Within LDA, B1 In1 N2 (space group P4̄m2) (+1% uniaxial strain parallel to [110]) is found to have a strain energy of 0.677 meV/atom and a uniaxial tensile stress (negative in compression) of 2.229 GPa. Al2 Ga3 P2 Sb3 (space group Imm2) was studied in PET-MAD-S 1.6 (machine-learned potential), where its B_0 equals 59 GPa. chalcopyrite MgSiN₂ (space group I4̄2d) ((001) biaxial strain, ε_∥ = -3.6%, ε_⊥ = 0) was studied in r2SCAN, where its average nearest-neighbor distance equals 1.793 Å, its shortest bond length from Si to its first coordination sphere equals 1.719 Å and its maximum first-shell Si–neighbour separation r_max equals 1.719 Å. Within GW (G₀W₀@PBEsol), Al1 Ga2 In1 S6 (space group R3) (+3% uniaxial deformation along [112̄0], cell otherwise fixed) is found to have a computed band gap of 1.66 eV.